DFT results

Compound; Case; Method; Remark; Result
tetragonal (P42/nmc) HfO2 with N on 3.12% of the anion sites and H on 3.12% of the anion sites; stress-free, Hf32O60N2H2 cell; DFT-LDA; "the same calculation in r2SCAN+rVV10 missed its lab check; linear only in small fields; functionals disagree widely"; "mean static permittivity (at fixed strain) 54.0; lowest principal static permittivity (at fixed strain) 19.6; middle principal static permittivity (at fixed strain) 69.0; highest principal static permittivity (at fixed strain) 73.2"
BaTiO3 in the perovskite structure with 2 Y and 2 Al substituting for Ba and Ti, respectively, per 8 f.u.; one SQS model, zero stress, Cm phase, pseudocubic setting a ≤ b ≤ c, monodomain state at 0 K, mechanically clamped; DFT (PBEsol); "the same calculation in r2SCAN+rVV10 missed its lab check; the cell is polar, so this may be a frozen ferroelectric's response; its symmetry isn't settled"; "mean static permittivity 68.4; static permittivity along a 85.8; static permittivity along b 85.8; static permittivity along c 33.6"
La-Ta co-doped m-Hf0.5Zr0.5O2 (P21/c), 6.25 cat% La and 6.25 cat% Ta; film constrained in plane to the (001) net of the polar phase, biaxially strained by +2%, own lowest-energy orientation, alloy modeled by one Hf14Zr14La2Ta2O64 SQS; r²SCAN+rVV10; not checked against measurements; "mean static permittivity (at fixed strain) 20.7; static permittivity normal to the film (at fixed strain, with its long axis in the film's plane and its twofold axis in the film's plane) 24.1; mean optical permittivity 4.74; lowest principal static permittivity (at fixed strain) 16.7; middle principal static permittivity (at fixed strain) 20.7; highest principal static permittivity (at fixed strain) 24.8"
Mg-substituted m-phase HfO2 (P21/c) with a Mg cation fraction of 6.25% and a compensating O-vacancy fraction of 3.12%; film constrained in plane to the (001) net of the polar phase, biaxially strained by -2%, own lowest-energy orientation, alloy modeled by one Hf30Mg2O62 SQS; r²SCAN+rVV10; not checked against measurements; "mean static permittivity (at fixed strain) 15.9; static permittivity normal to the film (at fixed strain, with its long axis along the film's normal and its twofold axis in the film's plane) 14.3; mean optical permittivity 4.47; lowest principal static permittivity (at fixed strain) 14.0; middle principal static permittivity (at fixed strain) 16.7; highest principal static permittivity (at fixed strain) 16.9"
polar orthorhombic Hf0.75Zr0.25O2 (space group 29) with cation-site Ba at 6.25% and compensating O vacancies on 3.12% of the O sublattice; unstressed, disorder represented by a single Hf23Zr7Ba2O62 quasirandom cell; r²SCAN+rVV10; -; "mean static permittivity (at fixed strain) 22.3; static permittivity along the long axis a (at fixed strain) 20.4; static permittivity along b (at fixed strain) 22.4; static permittivity along the polar axis c (at fixed strain) 24.2"
S-substituted polar orthorhombic HfO2 (Pca2_1) with S on 1.56% of the anion sites; unstrained Hf32O63S supercell; r2SCAN meta-GGA; -; "mean static permittivity (at fixed strain) 22.2; static permittivity along the long axis a (at fixed strain) 19.8; static permittivity along b (at fixed strain) 24.2; static permittivity along the polar axis c (at fixed strain) 22.6"
tetragonal HfO2 in P42/nmc with Ca at 3.12% of the cation sites, compensating O vacancies at 1.56% and non-compensating O vacancies at 3.12% of the O sites; unstressed, disorder represented by a single Hf31CaO61 quasirandom cell; r²SCAN+rVV10; "this method missed its lab check; the tetragonal cell is distorted, and is tetragonal only on average"; "mean static permittivity (at fixed strain) 36.2; lowest principal static permittivity (at fixed strain) 19.7; middle principal static permittivity (at fixed strain) 36.3; highest principal static permittivity (at fixed strain) 52.7"
tetragonal (P42/nmc) ZrO2 with La on 3.12% of the cation sites, Sc on 3.12% of the cation sites and compensating vacancies on 1.56% of the O sites; stress-free, one quasi-random Zr30LaScO63 cell; HSE06 hybrid DFT; "the same calculation in r2SCAN+rVV10 missed its lab check; the tetragonal cell is distorted, and is tetragonal only on average"; "mean static permittivity (at fixed strain) 36.7; lowest principal static permittivity (at fixed strain) 20.2; middle principal static permittivity (at fixed strain) 41.8; highest principal static permittivity (at fixed strain) 47.9"
Sc-Mo co-doped m-ZrO2 (P21/c), 12.5 cat% Sc and 6.25 cat% Mo; unstressed, disorder represented by a single Zr26Sc4Mo2O64 quasirandom cell; r²SCAN+rVV10; -; "mean static permittivity (at fixed strain) 21.2; lowest principal static permittivity (at fixed strain) 16.9; middle principal static permittivity (at fixed strain) 22.1; highest principal static permittivity (at fixed strain) 24.5"
polar orthorhombic (Pca21) HfO2 with La on 3.12% of the cation sites, Y on 3.12% of the cation sites and compensating vacancies on 1.56% of the O sites; stress-free, one quasi-random Hf30LaYO63 cell; DFT-LDA; -; "mean static permittivity (at fixed strain) 21.5; static permittivity along the long axis a (at fixed strain) 19.5; static permittivity along b (at fixed strain) 23.0; static permittivity along the polar axis c (at fixed strain) 22.1"
monoclinic (P21/c) ZrO2 with Mg on 3.12% of the cation sites, compensating vacancies on 1.56% of the O sites and uncompensated vacancies on 1.56% of the O sites; stress-free, one quasi-random Zr31MgO62 cell; r2SCAN meta-GGA; not checked against measurements; "mean static permittivity (at fixed strain) 19.6; mean optical permittivity 4.94; lowest principal static permittivity (at fixed strain) 16.5; middle principal static permittivity (at fixed strain) 20.5; highest principal static permittivity (at fixed strain) 21.8"
polar orthorhombic HfO2 (space group 29) with cation-site Ho at 18.8% and compensating O vacancies on 4.69% of the O sublattice; unstressed, disorder represented by a single Hf26Ho6O61 quasirandom cell; r²SCAN+rVV10; the polar phase is strongly distorted; "mean static permittivity (at fixed strain) 24.6; static permittivity along the long axis a (at fixed strain) 20.7; static permittivity along b (at fixed strain) 23.5; static permittivity along the polar axis c (at fixed strain) 29.7"
rock-salt MgO with 2 B for Mg and 1 Mg vacancy in 16 formula units; lowest arrangement found, stress-free, space group Fmm2, pseudocubic axes a ≤ b ≤ c, single domain at 0 K and fixed strain; DFT (PBEsol); "the same calculation in r2SCAN+rVV10 missed its lab check; r2SCAN+rVV10 misses the rise in permittivity seen in real (Be,Mg)O films"; "mean static permittivity 10.0; static permittivity along a 8.93; static permittivity along b 8.93; static permittivity along c 12.3"
polar Pca2₁ ZrO2 with cation-site fractions of 6.25% Y and 3.12% W; unstressed, disorder represented by a single Zr29Y2WO64 quasirandom cell; DFT (PBEsol); -; "mean static permittivity (at fixed strain) 27.1; static permittivity along the long axis a (at fixed strain) 23.1; static permittivity along b (at fixed strain) 29.9; static permittivity along the polar axis c (at fixed strain) 28.2"
monoclinic (P21/c) HfO2 with Y on 12.5% of the cation sites, Ge on 6.25% of the cation sites and compensating vacancies on 3.12% of the O sites; stress-free, one quasi-random Hf26Y4Ge2O62 cell; DFT (PBEsol); -; "mean static permittivity (at fixed strain) 17.7; lowest principal static permittivity (at fixed strain) 15.1; middle principal static permittivity (at fixed strain) 18.3; highest principal static permittivity (at fixed strain) 19.7"
rutile-phase TiO2 containing 1 Lu and 1 Ta in place of Ti atoms per 16 formula units; stress-free monoclinic cell (Cm), most stable ordering examined, axes of the rutile prototype with a ≤ b, constant-strain values for one domain at 0 K; DFT (PBEsol); "the same calculation in r2SCAN+rVV10 missed its lab check; the rutile cell can't hold a distortion that may lower it; functionals disagree on how polar it is; undoped rutile TiO2 comes out much too soft"; "mean static permittivity 248; static permittivity along a 261; static permittivity along b 261; static permittivity along c 222"
polar Pca2₁ HfO2 with cation-site fractions of 9.38% Al and 9.38% V; unstressed, disorder represented by a single Hf26Al3V3O64 quasirandom cell; DFT (PBEsol); linear only in small fields; "mean static permittivity (at fixed strain) 38.4; static permittivity along the long axis a (at fixed strain) 44.0; static permittivity along b (at fixed strain) 29.7; static permittivity along the polar axis c (at fixed strain) 41.5"
t-phase HfO2 (space group P42/nmc) with 6.25 cation% Sc and 6.25 cation% P; unstressed, disorder represented by a single Hf28Sc2P2O64 quasirandom cell; DFT (PBEsol); "the same calculation in r2SCAN+rVV10 missed its lab check; the tetragonal cell is distorted, and is tetragonal only on average; the cell is held, and may deform if free; linear only in small fields"; "mean static permittivity (at fixed strain) 39.1; lowest principal static permittivity (at fixed strain) 26.9; middle principal static permittivity (at fixed strain) 33.6; highest principal static permittivity (at fixed strain) 57.0"
polar orthorhombic (Pca21) Hf0.5Zr0.5O2 with Ga on 6.25% of the cation sites and P on 6.25% of the cation sites; stress-free, one quasi-random Hf14Zr14Ga2P2O64 cell; r²SCAN+rVV10; -; "mean static permittivity (at fixed strain) 24.0; static permittivity along the long axis a (at fixed strain) 19.7; static permittivity along b (at fixed strain) 24.1; static permittivity along the polar axis c (at fixed strain) 28.2"
Pca2₁ Hf0.5Zr0.5O2 with 3.12% Sc on cation sites and 1.56% F on anion sites; unstressed, disorder represented by a single Zr16Hf15ScO63F quasirandom cell; DFT-LDA; -; "mean static permittivity (at fixed strain) 22.5; static permittivity along the long axis a (at fixed strain) 19.9; static permittivity along b (at fixed strain) 24.5; static permittivity along the polar axis c (at fixed strain) 23.1"
rutile TiO2 with 1 Ga for Ti and 1 Sb for Ti in 16 formula units; lowest arrangement found, stress-free, space group Fmm2, the ideal rutile cell's axes a ≤ b, single domain at 0 K and fixed strain; DFT (PBEsol); "the same calculation in r2SCAN+rVV10 missed its lab check; a very soft mode makes the permittivity uncertain along one axis; functionals disagree over twofold along one direction; the cell is polar, so this may be a frozen ferroelectric's response; its symmetry isn't settled; undoped rutile TiO2 comes out much too soft"; "mean static permittivity 1880; static permittivity along a 2000; static permittivity along b 2000; static permittivity along c 1650"
Pr-doped tetragonal (P42/nmc) ZrO2 with Pr on 12.5% of cation sites and compensating vacancies on 3.12% of O sites; unstressed, disorder represented by a single Zr28Pr4O62 quasirandom cell; HSE06 hybrid DFT; the same calculation in r2SCAN+rVV10 missed its lab check; "mean static permittivity (at fixed strain) 44.8; lowest principal static permittivity (at fixed strain) 25.6; middle principal static permittivity (at fixed strain) 38.6; highest principal static permittivity (at fixed strain) 70.2"